Task: estimate the r2SCAN+U result for triclinic Al2 Li2 O5 V1 (space group P-1).
Answer: volume 8.5 Å³ per atom

Q: What does r2SCAN+rVV10 give for trigonal Sb1 Se2 (space group P-3m1)?
A: The magnetic moment is 0.00 μB per atom.

Task: estimate the r²SCAN result for trigonal Co3 Ir1 Ni8 Sb12 (space group P-31m) (remark: with spin-orbit coupling).
Answer: energy above competing phases 51 meV/atom

Q: What does r²SCAN give for cubic La3 Tl1 (space group Pm-3m)?
A: The formation energy is -0.32 eV per atom.

Task: estimate the an optimally tuned hybrid (PBE-based, with a spin-orbit correction) result for monoclinic Cd2 Se1 Te3 Zn2 (space group C2).
Answer: calculated excess of the least direct gap over the band gap, by the optimally tuned hybrid 0.00 eV

Q: What does HSE give for monoclinic Al1 Cs2 In1 Te4 (space group C2)?
A: The calculated least direct gap is 2.74 eV.

Task: estimate the HSE result for trigonal In2 O6 Sc1 Ta1 (space group P312).
Answer: calculated band gap 3.84 eV

Task: estimate the r²SCAN result for orthorhombic Ir1 Pd2 Sb1 Te2 (space group Pnma).
Answer: magnetic moment 0.00 μB per atom